{"formula": "AlN", "case": "complex formed by a substitutional zinc impurity at the aluminum site and a substitutional gallium impurity at the aluminum site, charge 0, spin 1/2, about Cs symmetry, nucleus: N with 2 Al at 1.85 Å, 1 Ga at 1.95 Å and 1 Zn at 1.96 Å, 3.23 Å from the atom with the most spin", "xc": "r2SCAN on HSE06 geometries", "quadrupole coupling eQVzz/h of ¹⁴N [MHz]": 1.59, "net spin on the atom (in its Voronoi cell) [electrons]": 0.084}